Calculated properties

β-Sn (I41/amd), at 3 GPa
functional: PBE
product of resistivity and electron mean free path in the ab plane: 7.678 10⁻¹⁶ Ω m²
out-of-plane (c-axis) ρλ product: 8.834 10⁻¹⁶ Ω m²

gamma-MoC (P-6m2), at 12 GPa
functional: LDA (VWN)
product of resistivity and electron mean free path in the ab plane: 15.06 10⁻¹⁶ Ω m²
out-of-plane (c-axis) ρλ product: 18.30 10⁻¹⁶ Ω m²

nickel monoaluminide (NiAl) (P3̄m1)
functional: PBEsol
product of resistivity and electron mean free path in the ab plane: 8.622 10⁻¹⁶ Ω m²
out-of-plane (c-axis) ρλ product: 8.990 10⁻¹⁶ Ω m²

MgPb (P6₃/mmc)
functional: PBEsol
product of resistivity and electron mean free path in the ab plane: 10.49 10⁻¹⁶ Ω m²
out-of-plane (c-axis) ρλ product: 10.68 10⁻¹⁶ Ω m²